Calculated properties

* diamond cubic Si (Fd-3m), C on Si's site next to interstitial H, charge 0, spin 1/2, about C3v symmetry, nucleus: Si with 4 Si at 2.34 to 2.36 Å, 3.55 Å from the atom with the most spin, mean of 3 alike: PBEsol on HSE06 geometries (remark: the isotropic part lacks core polarization) Si-29 contact hyperfine constant -28.8 MHz, ²⁹Si anisotropic hyperfine parameter b (with A∥ = a + 2b) -2.84 MHz
* product complex of the gas-phase silylation MoH2Cp2 + SiH4 → MoH2(SiH3)Cp + CpH, in the singlet electronic state: ωB97M-V//ωB97X-D3(BJ) (remark: not checked against measurements) ΔH(298 K) relative to separated reactants 6.9 kJ/mol
* gas-phase reaction Hf(NEtMe)4 + NH3 → Hf(NH2)(NEtMe)3 + HNEtMe: ωB97M-V//PBE0-D3(BJ) (remark: not checked against measurements; the barrier from the reactants' complex may be much higher) apparent enthalpy barrier of the single step at 298 K, relative to infinitely separated reactants 8.2 kJ/mol, Δ‡G (one step, 298 K, 1 bar, from separated reactants) 58 kJ/mol, Δ‡G (one step, 500 K, 1 bar, from separated reactants) 91 kJ/mol, Δ‡G (one step, 700 K, 1 bar, from separated reactants) 122 kJ/mol
* W-for-Ta substitution in amorphous Ru$_{50}$Ta$_{50}$, mean of the per-site values: RPBE on r2SCAN geometries (remark: not checked against measurements; a learned potential made the glass; only 2 sites gave a value; sites were chosen for an easy hop of the host's atom) migration barrier into a neighboring Ta vacancy 1.27 eV
* Ru(EtCp)(dmpd) adsorbed on Ru(0001) precovered with 10.1 H per nm², 1.59 nm² cell, dmpd: 2,4-dimethylpentadienyl: rev-vdW-DF2 (remark: this method missed its lab check on clean surfaces; the search may have missed a lower arrangement of the layer) chemisorption or physisorption energy (negative if bound) -1.31 eV, ΔE$_{ads}$ relative to the clean surface (positive = weaker adsorption) 0.19 eV
* clean α-Al$_{2}$O$_{3}$(0001) surface, ordered monolayer of the phosphonic acid C6H6F9O3P (R-PO(OH)2 → RPO3H* + H*, R = 1H,1H,2H,2H-perfluorohexyl, H* on a surface anion), areal density 2.56 nm⁻², 1-molecule supercell: rev-vdW-DF2 (remark: this kind of calculation missed its lab check; protons moved, so the layer isn't quite the equation's product; includes a rearrangement of the surface) height of the monolayer's topmost atom above that of the uncoated surface, excluding hydrogen atoms 8.9 Å
* reaction Rh(CH2CHCHCH2)(Cp)* + O* → Rh(CH2CHCCH2)(Cp)* + OH* on Rh(211): harmonic transition-state theory on RPBE//rev-vdW-DF2 common logarithm of the rate constant of the forward reaction in s⁻¹ per site, at 200 °C and unit coverages -1.4, common logarithm of the rate constant of the forward reaction in s⁻¹ per site, at 300 °C and unit coverages 1.0, common logarithm of the rate constant of the forward reaction in s⁻¹ per site, at 400 °C and unit coverages 2.7, log10 of the reverse rate coefficient in s⁻¹ per surface site at 300 °C, for unit coverages of the reacting species -5.9
* (311) twin in C54 TiSi$_{2}$, a, b, c in order of increasing length: r2SCAN (remark: not checked against measurements) W$_{sep}$ 2.75 J m-2
* tantalum vacancy in amorphous Ni$_{50}$Ta$_{50}$, mean of the per-site values: PBEsol on r2SCAN geometries (remark: not checked against measurements; a learned potential made the glass; only 2 sites gave a value; sites were chosen for an easy hop of the host's atom) defect formation energy with the Ta chemical potential taken from bulk Ta 2.35 eV
* C-type yttrium oxide, interstitial Au (Au$_{i}$), chemical potentials referenced to the elemental phases: r2SCAN with HSE06 band edges (remark: a lower state may be missing; not checked against measurements) defect formation energy at mid-gap 4.45 eV, equilibrium charge state for a mid-gap Fermi level 1 e
* amorphous Ga-Zn oxide (Ga:Zn = 1:1), Ga atom (bonded to 4 O; 3.87 Å from the defect) at interstitial H (charge -1; as H on metal; nearest metals Zn at 1.6 Å, Ga at 2.2 Å, Ga at 2.4 Å, Ga at 2.9 Å and Ga at 3.0 Å): HSE06 on r2SCAN geometries (remark: such values missed their lab check; a learned potential made the glass; usually not the lowest form at this charge) ⁷¹Ga NMR quadrupolar coupling parameter C_Q 8.5 MHz
* H_i defect in amorphous In-Ga-Zn oxide, cation ratio In:Ga:Zn = 2:3:1, site-averaged, Fermi level at the conduction band minimum (n-type limit), ½H$_{2}$ reference: HISS (remark: a learned potential made the glass; not checked against measurements) formation energy in charge state +1 -0.33 eV, formation energy E$_{form}$ at net charge -1, using only hydride-type structures at net charge -1 0.62 eV
* zinc-blende SiGe, Ta on the Si site (TaSi), chemically ordered alloy, total spin moment of 1 μ_B in the 0 charge state and 2 μ_B in the -1 charge state: r2SCAN (remark: such values missed their lab check) relaxation energy in charge state 0, from the equilibrium geometry of charge state -1 0.03 eV, Huang–Rhys factor S for relaxation in charge state 0 from the geometry of charge state -1 1.5, 1D effective phonon energy ħΩ, charge 0, 0/-1 CCD 19 meV, relaxation energy in charge state -1, from the equilibrium geometry of charge state 0 0.03 eV, Huang–Rhys factor S for relaxation in charge state -1 from the geometry of charge state 0 1.5, 1D effective phonon energy ħΩ, charge -1, 0/-1 CCD 19 meV
* HfZrO4 (Pc), Cu on Hf's site, polar orthorhombic phase, Hf and Zr in alternate (001) planes, charge +1, spin 2, about C1 symmetry, nucleus: O with 1 Cu at 1.94 Å and 2 Zr at 2.04 to 2.16 Å, 1.94 Å from the atom with the most spin: r2SCAN on HSE06 geometries (remark: this charge is never the stable one; a lower, rearranged state exists) ¹⁷O quadrupole coupling constant -5.44 MHz, ∫(ρ↑ − ρ↓) dV over the atom's Voronoi cell 0.239 electrons
* amorphous indium zinc oxide with an atomic In:Zn ratio of 1:2, O atom (bonded to 2 In and 2 Zn; 1.86 Å from the defect) at interstitial H (charge +1; as a hydroxyl; nearest metals Zn at 2.5 Å, In at 2.5 Å, In at 2.7 Å, In at 2.7 Å and In at 2.8 Å): r2SCAN (remark: not checked against measurements; a learned potential made the glass; without the cell's charged background, about 0.2 eV higher per unit of positive charge; with the core hole its sign may differ) O 1s binding energy shift in the initial-state approximation, relative to the O mean in the pristine film 0.45 eV, initial-state chemical shift of the O 1s XPS binding energy from the same atom's defect-free value 0.33 eV
* thermal ALD cycle MoOCl$_{3}$ / purge / Zn(C$_{2}$H$_{5}$)$_{2}$ / purge for Mo on Mo(110), doses: 10 Pa for 2 s then 100 Pa for 10 s, with 5 s purges: a mean-field microkinetic model on r2SCAN+rVV10//rev-vdW-DF2 (worse than guessing on published processes) (remark: this model missed its lab check; no growth of Mo, with solid C favoured; that may be false, as this functional puts deposition too far uphill) net Mo atom uptake per ALD cycle at 100 °C 0.00 atoms/nm²
* (0001) face of β-Si$_{3}$N$_{4}$ bearing 6.0 NH$_{2}$ and 6.0 NH per 100 Å², reaction N-SiH2(NEt2)* + NH2 → N-SiH(NEt2)* + NH3 (hydrogen abstraction by a radical; following N-H* + SiH2(NEt2)2 → N-SiH2(NEt2)* + HNEt2; the grafted Si is bonded to one NH of the surface), in-plane supercell area of 1.50 nm²: rev-vdW-DF2//r2SCAN+rVV10 (remark: not checked against measurements; no other adsorption site was searched) reactant adsorption energy (negative if bound) -0.32 eV
* clean Si(001)-(2×1), reaction PH3(g) → PH2* + H* (dissociative adsorption; PH2 goes to the Si atom and H to the Ga atom) at the two atoms of one dimer (bare Si and bare Ga), A = 2.36 nm² per surface cell: transition-state theory on HSE06-D3(BJ)//r2SCAN+rVV10 (remark: r2SCAN+rVV10 missed its lab check on barriers; the adsorbed state is at another site) log10 k (s⁻¹) for barrier crossing from the adsorbed state, 400 °C 3.9, log10 k (s⁻¹) for barrier crossing from the adsorbed state, 600 °C 5.9, log10 k (s⁻¹) for barrier crossing from the adsorbed state, 800 °C 7.2, log10 k (s⁻¹) for barrier crossing from the adsorbed state, 1000 °C 8.1
* rutile TiO$_{2}$ codoped with 1 In_Ti and 1 Cl_O per 8 f.u., minimum-energy configuration among those examined, no residual stress, sp. gr. Cm, rutile parent-cell axes (a ≤ b): LDA (remark: not checked against measurements) a-axis lattice constant 4.678 Å, b-axis length 4.684 Å, unit cell parameter c 2.999 Å, V/Z 32.80 Å³, max(abs(α − 90°), abs(β − 90°), abs(γ − 90°)) 3.6 °
* diamond-cubic germanium (Fd$\bar{3}$m), pair made of interstitial F and a B substitutional (F$_{i}$–B$_{Ge}$), at the measured lattice, charge 0, atom: F with 1 B at 1.50 Å and 1 Ge at 1.97 Å, part of the defect: HSE06 ΔSCF on r2SCAN geometries (remark: such values missed their lab check, which had only other elements; one k-point can split like atoms by about 0.3 eV) F 1s XPS chemical shift vs. interstitial F (q = -1) 4.34 eV
* gaseous GeF2Cl2, name: dichlorodifluorogermane: B2GP-PLYP-D3(BJ)//ωB97X-D3(BJ) VIE 12.65 eV
* amorphous InGaZnO4 with 6.9 OH per nm², reaction O-Hf(NMe2)3* + H2O → O-Hf(NMe2)2(OH)* + HNMe2 (co-reactant's ligand exchange; following O-H* + Hf(NMe2)4 → O-Hf(NMe2)3* + HNMe2; the grafted Hf is bonded to one O and one OH of the surface), 1.16 nm² cell: r2SCAN+rVV10 (remark: one patch of a glass that a learned potential made; other bonds change too; the saddle covers only a later part of the step) lower bound on the TS imaginary frequency 580 cm-1
* amorphous indium zinc oxide with an atomic In:Zn ratio of 1:1, In atom (neighbours O at 2.11, 2.12, 2.15, 2.19, 2.24 and 2.36 Å; nearest metal In at 3.12 Å; 2.94 Å from the defect) at interstitial H (charge +1; as a hydroxyl; nearest metals Zn at 2.5 Å, Zn at 2.5 Å, In at 2.8 Å, In at 2.9 Å and In at 3.1 Å): HSE06 on r2SCAN geometries (remark: such values missed their lab check, which had only other elements; a learned potential made the glass) C_Q(¹¹⁵In) 69 MHz, electric-field-gradient (EFG) asymmetry η 0.49
* organosilicate glass (SiCOH) in porous form (methyl:Si = 2:3, cell formula Si$_{27}$C$_{18}$O$_{45}$H$_{54}$), one CO2 molecule, at one supercell's bottleneck, with a closest C–H contact of 2.75 Å and its centre 2.64 Å from the nearest atom of the empty host: transition-state theory on r2SCAN+rVV10 (remark: not checked against measurements; the glass is a bond-switching model; may hold only below about 10^5 Pa; one of the path's saddles is unconfirmed, so the barrier may be too low; a lower path may be missing; uncertain by an order of magnitude or more; a real film may be far more permeable) log₁₀[P/(mol m⁻¹ s⁻¹ Pa⁻¹)] (that cell, dilute gas, 25 °C) -11.2